First-principles data

Crystal, Case, Theory, Remark, Result
isolated neutral Ag–Cs diatomic system, "lowest electronic state found, classical scattering by the repulsive part of the potential, by centre-of-mass energy", scalar-relativistic MP2, not checked against measurements, momentum-transport cross section for collisions at 100 eV 5.48 Å²; momentum-transport cross section for collisions at 300 eV 3.60 Å²; momentum-transport cross section for collisions at 1000 eV 2.07 Å²; momentum-transport cross section for collisions at 3000 eV 1.11 Å²
P-4m2 Si3Ge doped with 1.5×10²¹ cm⁻³ Al (4.17% of the Si sites), "ordered alloy, periodic array of neutral dopants, site beside 2 Si and 2 Ge, at the undoped r2SCAN lattice, site symmetry mm2, no spin-orbit coupling", HSE06 on r2SCAN geometries, "not checked against measurements; another form is close in energy, and other methods may prefer it", "VBM shift upon doping, with host-core alignment 0.189 eV; unfolded spectral weight of the valence band maximum 94 %; aluminum character of the valence band edge 3.9 %; ΔE_C on doping (host-core aligned) 0.069 eV; Bloch spectral weight of the CB edge 99 %; atom-projected weight of Al at the conduction band edge E_C 2.2 %"